hexagonal VPd3 (P63/mmc), +1.5% biaxial strain in the (0001) plane, other dimensions held by PBEsol+DMFT => largest lasting magnetic moment of any d shell in the paramagnetic regime 1.466 μ_B, max. d-shell μ_inst 2.345 μ_B, quasi-particle mass in units of the bare band mass 2.299
cubic TiCrIrZn (F-43m) by PBEsol+DMFT => largest lasting magnetic moment of any d shell in the paramagnetic regime 3.108 μ_B, max. d-shell μ_inst 3.408 μ_B
L12 Ni3Fe (Pm-3m), +3% biaxial strain in the (111) plane by PBEsol+DMFT => largest lasting magnetic moment of any d shell in the paramagnetic regime 2.628 μ_B, max. d-shell μ_inst 2.818 μ_B
VAsSiO (Pmma) by PBEsol+DMFT => largest lasting magnetic moment of any d shell in the paramagnetic regime 1.692 μ_B, max. d-shell μ_inst 2.362 μ_B
orthorhombic CoAl2SeO8 (Cmmm), on the lattice of CoAl2TeO8 by PBEsol+DMFT => largest lasting magnetic moment of any d shell in the paramagnetic regime 0.997 μ_B, max. d-shell μ_inst 1.547 μ_B
Ta4MoSi3C8 (P3m1) by PBEsol+DMFT => largest lasting magnetic moment of any d shell in the paramagnetic regime 0.249 μ_B, max. d-shell μ_inst 1.767 μ_B, quasi-particle mass in units of the bare band mass 1.054
tetragonal Fe2Co2Al3Si (P4/mmm), P4/mmm order with 17% unlike pairs by PBEsol+DMFT => largest lasting magnetic moment of any d shell in the paramagnetic regime 0.415 μ_B, max. d-shell μ_inst 1.658 μ_B, quasi-particle mass in units of the bare band mass 1.534
tetragonal Sr2RhNiSi2 (P-4m2) by PBEsol+DMFT => largest lasting magnetic moment of any d shell in the paramagnetic regime 0.099 μ_B, max. d-shell μ_inst 1.130 μ_B, quasi-particle mass in units of the bare band mass 1.121
tetragonal CrAg5P (P4/mmm) by PBEsol+DMFT (remark: not the ground state) => largest lasting magnetic moment of any d shell in the paramagnetic regime 4.655 μ_B, max. d-shell μ_inst 4.694 μ_B
Fe7Al (I4/mmm), +1.2% biaxial strain in the (001) plane by PBEsol+DMFT => largest lasting magnetic moment of any d shell in the paramagnetic regime 2.218 μ_B, max. d-shell μ_inst 2.546 μ_B
rhombohedral copper(II) cyanamide (R-3m), -1.5% uniaxial strain along [0001] by PBEsol+DMFT => largest lasting magnetic moment of any d shell in the paramagnetic regime 0.035 μ_B, max. d-shell μ_inst 0.510 μ_B, quasi-particle mass in units of the bare band mass 1.030
orthorhombic RhAlCu2 (Pmm2) by PBEsol+DMFT => largest lasting magnetic moment of any d shell in the paramagnetic regime 0.079 μ_B, max. d-shell μ_inst 1.201 μ_B, quasi-particle mass in units of the bare band mass 1.081
Ir7Ni5 (Pmm2) by PBEsol+DMFT => largest lasting magnetic moment of any d shell in the paramagnetic regime 0.214 μ_B, max. d-shell μ_inst 1.063 μ_B, quasi-particle mass in units of the bare band mass 1.323
tetragonal IrNi6Au (P4/mmm) by PBEsol+DMFT => largest lasting magnetic moment of any d shell in the paramagnetic regime 0.345 μ_B, max. d-shell μ_inst 1.055 μ_B, quasi-particle mass in units of the bare band mass 1.802
Mo3VO8 (Pmm2) by PBEsol+DMFT => largest lasting magnetic moment of any d shell in the paramagnetic regime 1.316 μ_B, max. d-shell μ_inst 1.975 μ_B, quasi-particle mass in units of the bare band mass 2.774
tetragonal La2PdPtGe2N2 (P-4m2), +0.8% uniaxial strain along [110] by PBEsol+DMFT => largest lasting magnetic moment of any d shell in the paramagnetic regime 0.027 μ_B, max. d-shell μ_inst 0.747 μ_B, quasi-particle mass in units of the bare band mass 1.007
tetragonal FeIr4In3 (P4/mmm), +2.4% biaxial strain in the (001) plane by PBEsol+DMFT => largest lasting magnetic moment of any d shell in the paramagnetic regime 2.925 μ_B, max. d-shell μ_inst 3.057 μ_B
SnMoS4, two-dimensional crystal, +0.8% biaxial strain in its plane by PBEsol+DMFT => largest lasting magnetic moment of any d shell in the paramagnetic regime 0.068 μ_B, max. d-shell μ_inst 1.772 μ_B
orthorhombic TiIrSi (Pnma), -0.5% uniaxial strain along [001] by PBEsol+DMFT => largest lasting magnetic moment of any d shell in the paramagnetic regime 0.160 μ_B, max. d-shell μ_inst 1.605 μ_B, quasi-particle mass in units of the bare band mass 1.143
monoclinic copper metagermanate (P21/c), -1.5% biaxial strain in the (001) plane by PBEsol+DMFT => largest lasting magnetic moment of any d shell in the paramagnetic regime 0.878 μ_B, max. d-shell μ_inst 0.952 μ_B
cubic MnZn3Pt12 (Im-3m) by PBEsol+DMFT => largest lasting magnetic moment of any d shell in the paramagnetic regime 3.912 μ_B, max. d-shell μ_inst 4.025 μ_B
rutile-type ruthenia, +2.25% shear strain between [100] and [001] by PBEsol+DMFT => largest lasting magnetic moment of any d shell in the paramagnetic regime 0.688 μ_B, max. d-shell μ_inst 1.673 μ_B, quasi-particle mass in units of the bare band mass 1.699
cubic Co8Fe4GaSi3 (Pm-3m) by PBEsol+DMFT => largest lasting magnetic moment of any d shell in the paramagnetic regime 2.549 μ_B, max. d-shell μ_inst 2.752 μ_B
Hf3NbO8 (Cmmm), +4.5% uniaxial strain along [010] by PBEsol+DMFT => largest lasting magnetic moment of any d shell in the paramagnetic regime 0.941 μ_B, max. d-shell μ_inst 1.484 μ_B
MoTaS4 (P-6m2), -1.5% uniaxial strain along [0001], other dimensions held by PBEsol+DMFT => largest lasting magnetic moment of any d shell in the paramagnetic regime 0.000 μ_B, max. d-shell μ_inst 1.740 μ_B, quasi-particle mass in units of the bare band mass 1.006
cubic ZnNi3S4 (P-43m) by PBEsol+DMFT => largest lasting magnetic moment of any d shell in the paramagnetic regime 0.184 μ_B, max. d-shell μ_inst 1.095 μ_B, quasi-particle mass in units of the bare band mass 1.432
tetragonal Co5CuAl4 (P4/mmm) by PBEsol+DMFT => largest lasting magnetic moment of any d shell in the paramagnetic regime 0.377 μ_B, max. d-shell μ_inst 1.426 μ_B, quasi-particle mass in units of the bare band mass 1.608
tetragonal CrCo2PdN (P4/mmm), +1.6% uniaxial strain along [001] by PBEsol+DMFT => largest lasting magnetic moment of any d shell in the paramagnetic regime 3.281 μ_B, max. d-shell μ_inst 3.575 μ_B
trigonal SnTi3Se6Te2 (P3m1), at 4.5 GPa by PBEsol+DMFT => largest lasting magnetic moment of any d shell in the paramagnetic regime 0.102 μ_B, max. d-shell μ_inst 1.518 μ_B, quasi-particle mass in units of the bare band mass 1.087
tetragonal Mn2Ni9Sb (P4/mmm) by PBEsol+DMFT => largest lasting magnetic moment of any d shell in the paramagnetic regime 3.404 μ_B, max. d-shell μ_inst 3.593 μ_B
orthorhombic Ni2In3Bi (Fmm2), on the lattice of Ag2In3Bi by PBEsol+DMFT => largest lasting magnetic moment of any d shell in the paramagnetic regime 0.143 μ_B, max. d-shell μ_inst 1.002 μ_B, quasi-particle mass in units of the bare band mass 1.424
orthorhombic Ni2Te (Cmcm), on the lattice of Ni2Se by PBEsol+DMFT => largest lasting magnetic moment of any d shell in the paramagnetic regime 0.136 μ_B, max. d-shell μ_inst 0.999 μ_B, quasi-particle mass in units of the bare band mass 1.485